Calculated properties

Compound	System	Functional	Remark	Result
freestanding Hf$_{0.5}$Zr$_{0.5}$O$_2$ membrane with (001) faces and 6 cation layers, derived from the monoclinic P21/c polymorph	strained +1.5% along both in-plane axes, Hf and Zr on alternating atomic planes, nothing adsorbed	HSE06 on r2SCAN+rVV10 geometries	not checked against measurements; the k-mesh can miss a band edge	surface ionization potential on the side where the vacuum level lies higher 7.89 eV; E$_{vac}$ − E$_{VBM}$ at the surface with the lower E$_{vac}$ 7.82 eV; electron affinity (EA) at the higher-vacuum-level face 2.91 eV; E$_{EA}$ on the low-vacuum-level side of the slab 2.84 eV; computed electronic band gap (counting any surface states) 4.98 eV
free-standing (001) slab of tetragonal (P42/nmc) ZrO$_2$ with 6 cation layers	clean (2×1) slab, indexed to a 3.6 Å × 3.6 Å × 5.2 Å cell	r2SCAN+rVV10	the same calculation in HSE06 missed its lab check; the k-mesh can miss a band edge	ionization energy (IE) from the bulk VBM to the mean vacuum level of the two faces 8.11 eV
freestanding (101)-oriented HfO$_2$ thin film 8 cation layers thick, cut from the ferroelectric orthorhombic Pca2_1 phase	polar c axis, -3% in-plane biaxial strain, unpassivated, face labels refer to the polarization before relaxation	HSE06 on r2SCAN+rVV10 geometries	not checked against measurements; the film left that phase as it relaxed, and what it became depends on the search; the k-mesh can miss a band edge	ionisation energy of the positively polarised face 6.56 eV; ionisation potential at the negatively polarised face 6.55 eV; electron affinity (positive polarization face) 1.95 eV; electron affinity of the negative polar surface 1.94 eV; computed electronic band gap (counting any surface states) 4.61 eV